Compound; Space group; System; Method; Remark; Result
Ga2Te3; I41md, No. 109; +1.5% equibiaxial strain in (001); LDA; -; "strain energy Es 2.767 meV/atom; ⟨σ∥⟩ (tension positive) 0.902 GPa"
PtSSe; C2/m; -1.2% biaxial strain in the (100) plane; r²SCAN+D3(BJ); -; "strain energy Es 3.848 meV/atom; ⟨σ∥⟩ (tension positive) -2.439 GPa"
2H-SiC; -; ε = +1% along [11-20], all other strain components zero; r²SCAN; -; "strain energy Es 1.658 meV/atom; longitudinal stress in uniaxial tension (+) or compression (−) 5.210 GPa"
Be2PN3; Cmc21; -0.75% uniaxial strain along [001]; MACE-MPA-0 (machine-learned potential); -; "strain energy Es 0.740 meV/atom; longitudinal stress in uniaxial tension (+) or compression (−) -4.000 GPa"
ordered AlP0.5As0.25Sb0.25; Amm2, No. 38; +1.5% equibiaxial strain in (001), other strain components zero; PET-OMat-S+D3(BJ) (machine-learned potential); -; "strain energy Es 5.165 meV/atom; ⟨σ∥⟩ (tension positive) 2.330 GPa"
Sr2TeBr2; R-3m, No. 166; under uniaxial strain of +0.75% in the [0001] direction; r²SCAN+D3(BJ); -; "strain energy Es 0.099 meV/atom; longitudinal stress in uniaxial tension (+) or compression (−) 0.115 GPa"
WMo2S5Te; P3m1; +1% biaxial strain in the (0001) plane; HSE06+D3(BJ); -; "strain energy Es 3.116 meV/atom; ⟨σ∥⟩ (tension positive) 2.915 GPa"
rock salt TiC; Fm-3m, No. 225; under uniaxial strain of +2% in the [111] direction; PET-MAD-S 1.6 (machine-learned potential); -; "strain energy Es 5.200 meV/atom; longitudinal stress in uniaxial tension (+) or compression (−) 8.329 GPa"
scheelite-type ScVO4; I41/a, No. 88; -1.5% equibiaxial strain in (001); r²SCAN+D3(BJ); -; "strain energy Es 5.551 meV/atom; ⟨σ∥⟩ (tension positive) -5.864 GPa"
Cd2Sc3InO8; R-3m, No. 166; -3.6% equibiaxial strain in (0001); r²SCAN+D3(BJ); -; "strain energy Es 30.13 meV/atom; ⟨σ∥⟩ (tension positive) -10.51 GPa"
Sr2Mg3O5; Immm, No. 71; under uniaxial strain of +1.6% in the [001] direction; r²SCAN; -; "strain energy Es 1.945 meV/atom; longitudinal stress in uniaxial tension (+) or compression (−) 2.965 GPa"
CsAuCdSe2; Cmme, No. 67; -1.5% equibiaxial strain in (001); PBEsol; -; "strain energy Es 1.082 meV/atom; ⟨σ∥⟩ (tension positive) -0.397 GPa"
TiRuFeGe; F-43m, No. 216; under uniaxial strain of +3% in the [001] direction; r²SCAN; -; "strain energy Es 11.24 meV/atom; longitudinal stress in uniaxial tension (+) or compression (−) 9.105 GPa"
LaNiPdAs2; I-4m2, No. 119; +1.5% equibiaxial strain in (110); MACE-MPA-0 (machine-learned potential); -; "strain energy Es 2.725 meV/atom; ⟨σ∥⟩ (tension positive) 1.546 GPa"
AlSiS; R-3m, No. 166; +1.5% equibiaxial strain in (0001); rev-vdW-DF2; -; "strain energy Es 4.308 meV/atom; ⟨σ∥⟩ (tension positive) 2.091 GPa"
MgTe; F-43m, No. 216; -3% equibiaxial strain in (111); LDA; -; "strain energy Es 12.59 meV/atom; ⟨σ∥⟩ (tension positive) -2.081 GPa"
B2NP; P-4m2, No. 115; +2% equibiaxial strain in (001); PET-OMat-S (machine-learned potential); -; "strain energy Es 10.70 meV/atom; ⟨σ∥⟩ (tension positive) 9.604 GPa"
ordered In0.5Ga0.5S0.25Te0.75; P3m1, No. 156; +3% equibiaxial strain in (0001), other strain components zero; rVV10; -; "strain energy Es 13.25 meV/atom; ⟨σ∥⟩ (tension positive) 2.067 GPa"
B2 RhAl; Pm-3m, No. 221; +2% equibiaxial strain in (111); PET-OMat-S (machine-learned potential); -; "strain energy Es 11.95 meV/atom; ⟨σ∥⟩ (tension positive) 6.862 GPa"
AcCuOTe; P4/nmm, No. 129; -1% equibiaxial strain in (001); PBEsol; -; "strain energy Es 1.607 meV/atom; ⟨σ∥⟩ (tension positive) -1.239 GPa"
Na2LiTaS4; P-42m, No. 111; under uniaxial strain of -2% in the [100] direction; PBEsol; -; "strain energy Es 1.147 meV/atom; longitudinal stress in uniaxial tension (+) or compression (−) -0.525 GPa"
Sr2SeH2; I4/mmm, No. 139; [110]–[001] shear strain: +6.75%; PBEsol; -; "strain energy Es 5.301 meV/atom; shear stress 1.335 GPa"
Si7Ge9; P3m1; +2.4% uniaxial strain along [0001], other dimensions held; r²SCAN+SOC; -; "strain energy Es 7.430 meV/atom; longitudinal stress in uniaxial tension (+) or compression (−) 4.507 GPa"
AgAlS2; R-3m, No. 166; +2% equibiaxial strain in (0001), other strain components zero; PET-OMat-S (machine-learned potential); -; "strain energy Es 6.529 meV/atom; ⟨σ∥⟩ (tension positive) 2.428 GPa"
FrNa2AsS4; I-42m, No. 121; +1.5% equibiaxial strain in (100); PET-MAD-S 1.6 (machine-learned potential); -; "strain energy Es 1.288 meV/atom; ⟨σ∥⟩ (tension positive) 0.478 GPa"
trigonal Se; -; ε = +3% along [0001], all other strain components zero; LDA; doubtful: it relaxed to a cell whose proportions differ from the given one's by over 8%; "strain energy Es 7.144 meV/atom; longitudinal stress in uniaxial tension (+) or compression (−) 3.385 GPa"
In2AlN3; P3m1, No. 156; -1% equibiaxial strain in (0001); PET-MAD-S 1.6 (machine-learned potential); -; "strain energy Es 2.818 meV/atom; ⟨σ∥⟩ (tension positive) -3.319 GPa"
MgSnP2O8; C2/m, No. 12; -1.5% equibiaxial strain in (100), other strain components zero; r²SCAN; -; "strain energy Es 4.477 meV/atom; ⟨σ∥⟩ (tension positive) -4.371 GPa"
Sr2SnI6; C2/m, No. 12; +3% equibiaxial strain in (001); PET-OMat-S+D3(BJ) (machine-learned potential); -; "strain energy Es 5.148 meV/atom; ⟨σ∥⟩ (tension positive) 0.587 GPa"
CsNaPdH2; I4mm, No. 107; +1.5% equibiaxial strain in (001), other strain components zero; LDA; -; "strain energy Es 1.357 meV/atom; ⟨σ∥⟩ (tension positive) 0.692 GPa"
wurtzite BeTe; -; -0.75% equibiaxial strain in (11-20); vdW-DF3-opt1; -; "strain energy Es 1.248 meV/atom; ⟨σ∥⟩ (tension positive) -1.052 GPa"
CdZn3Se3Te; P3m1; +1.5% uniaxial strain along [11-20], other dimensions held; r²SCAN; -; "strain energy Es 1.479 meV/atom; longitudinal stress in uniaxial tension (+) or compression (−) 1.218 GPa"